DFT results

Q: What does optB88-vdW//rev-vdW-DF2 give for the reaction SiCH3* → CH3* + Si* on Si-terminated NbSi2(10-12) precovered with 9.8 C per nm² (1.53 nm² cell) (remark: the same calculation in rev-vdW-DF2 missed its lab check on clean surfaces' barriers; the surface itself rearranges; the layer rearranges into a lower form than its reference; the layer has a lower arrangement that the search missed; counts from the reactant's rearranged layer; the top may be too high, as its layer is in a higher form than the reactant's; the search may have missed a lower arrangement of the layer; may include a further rebuilding of the surface; the layer is metastable)?
A: The activation energy (Ea) relative to the adsorbed reactant state is 1.73 eV.

Q: What does r2SCAN+rVV10//rev-vdW-DF2 give for N2H4* → 2 NH2* on Cp-precovered Rh(111) (1.9 Cp/nm²) (supercell area of 1.57 nm²) (remark: not checked against measurements; the slab's lower magnetic state isn't used)?
A: The reaction energy relative to isolated adsorbed species, without coadsorbate interactions is -1.49 eV.

Task: estimate the r2SCAN+rVV10 result for a free-standing (001) slab of monoclinic (P21/c) ZrO2 with 6 cation layers ((2×1) surface supercell, unpassivated, 1 Ta_Zr + 1 N_O per 54 Å², dopants in the subsurface (second) cation layer) (remark: this method missed its lab check).
Answer: E_seg relative to the middle of the film (negative means favorable) -0.190 eV per Ta

Q: What does B3LYP-D4/C-PCM give for the first transition state in the aqueous cleavage of the Si-O bond of Si(OH)3-OPO(OH)2 (a cluster model of phosphosilicate glass) by HF2⁻ with NH4⁺ (3 further explicit waters, etchant at 1 mol/L, its parts already together, associative path; at this point: Si-F forms and 2 H transfers)?
A: The Si–O distance to the leaving group is 1.654 Å, the magnitude of the imaginary wavenumber is 187 cm^-1, the incipient Si–F bond length is 2.214 Å and the bond angle between the attacking and departing groups is 84 degrees.